DFT results

monoclinic NbWO4 (P2/c) | r2SCAN+U | gain of a spin spiral over the lowest collinear order: 0.0 meV per magnetic atom | twist of the spin spiral: 0 ° per nm | angle from collinear of the spiral's nearest spins that turn: 0.00 ° | share of a twist's cost that competing couplings take away: 10 %
monoclinic FeInO3 (C2/m) | DFT (r2SCAN) | gain of a spin spiral over the lowest collinear order: 0.0 meV per magnetic atom | angle from collinear of the spiral's nearest spins that turn: 0.00 ° | twist of the spin spiral: 0 ° per nm
tetragonal TiVFe2Ru4 (P4/mmm) | DFT (r2SCAN) | gain of a spin spiral over the lowest collinear order: 0.0 meV per magnetic atom | twist of the spin spiral: 0 ° per nm | angle from collinear of the spiral's nearest spins that turn: 0.00 °
tetragonal Fe2ZnAl3 (I4122) | DFT (r2SCAN) | gain of a spin spiral over the lowest collinear order: 0.0 meV per magnetic atom | twist of the spin spiral: 0 ° per nm | angle from collinear of the spiral's nearest spins that turn: 0.00 ° | share of a twist's cost that competing couplings take away: 85 %
hexagonal CdFe4V2O12 (P63/mmc) | r2SCAN+U | gain of a spin spiral over the lowest collinear order: 14.9 meV per magnetic atom | twist of the spin spiral: 366 ° per nm | period of the spin spiral: 10 Å | angle from collinear of the spiral's nearest spins that turn: 61 °
rhombohedral Ta2MnFe3 (R-3m) | DFT (r2SCAN) | gain of a spin spiral over the lowest collinear order: 0.0 meV per magnetic atom | twist of the spin spiral: 0 ° per nm | angle from collinear of the spiral's nearest spins that turn: 0.00 °
Cu4FeTiO6 (Cm) | r2SCAN+U | gain of a spin spiral over the lowest collinear order: 1.5 meV per magnetic atom | twist of the spin spiral: 363 ° per nm | period of the spin spiral: 10 Å | angle from collinear of the spiral's nearest spins that turn: 72 °
monoclinic Na11Cu7O12 (Cm) | r2SCAN+U | gain of a spin spiral over the lowest collinear order: 0.0 meV per magnetic atom | twist of the spin spiral: 0 ° per nm | angle from collinear of the spiral's nearest spins that turn: 0.00 °
Cu5FeIn6O13 (P-6m2) | r2SCAN+U | gain of a spin spiral over the lowest collinear order: 11.2 meV per magnetic atom | twist of the spin spiral: 725 ° per nm | period of the spin spiral: 5 Å | angle from collinear of the spiral's nearest spins that turn: 60 °
rhombohedral Zn11Fe2O14 (R3m) | r2SCAN+U | gain of a spin spiral over the lowest collinear order: 9.2 meV per magnetic atom | twist of the spin spiral: 373 ° per nm | period of the spin spiral: 10 Å | angle from collinear of the spiral's nearest spins that turn: 60 °
monoclinic MnFe3In4O12 (C2/c) | r2SCAN+U+rVV10 | gain of a spin spiral over the lowest collinear order: 0.0 meV per magnetic atom | share of a twist's cost that competing couplings take away: 25 % | angle from collinear of the spiral's nearest spins that turn: 0.00 ° | twist of the spin spiral: 0 ° per nm
pyrochlore Y2Mn2O7 | DFT (r2SCAN) | gain of a spin spiral over the lowest collinear order: 0.0 meV per magnetic atom | twist of the spin spiral: 0 ° per nm | angle from collinear of the spiral's nearest spins that turn: 0.00 °